Computed values

crystal, symmetry, system, method, work function [eV]
MgPd₂PtO₆(110) surface, Cmmm, half a plane of O termination above O and PdPt, r²SCAN, 6.40
Ti₅C₄N(011) surface, Immm, half a plane of N termination above Ti, r²SCAN, 4.09
Sr₂Mg₁₇(101̄1) surface, P6₃/mmc, 2 Mg (out of 3 Mg) termination above Sr, r²SCAN, 3.39
Mg₂Ga₅(100) surface, I4/mmm, MgGa termination above MgGa, r²SCAN, 3.84
Fe₅Si₃(211) surface, Im3̄m, Fe₃Si termination above Fe₂Si₂, r²SCAN, 4.33
YHf₂Sn(110) surface, Cmcm, Y termination above Sn, r²SCAN, 3.14
HfTiN(110) surface, Cmmm, half a plane of N termination above Hf, r²SCAN, 4.42
Sr10Al4Si6O, Immm, "(100) surface, ending in Sr10Al4Si6O over Sr10Al4Si6O", r²SCAN, 3.20
Sb₁₆Se₃(0001) surface, R3̄m, Se termination above Sb, r2SCAN+rVV10, 5.11
BaPtSb(101̄0) surface, P6̄m2, half a plane of Ba termination above Pt, r2SCAN+rVV10, 2.27
TaW₃(011) surface, Immm, Ta termination above W, r²SCAN, 3.80
Ca2RuIrGe2, Ibam, "(010) surface, ending in Ca over Ge", r²SCAN, 1.97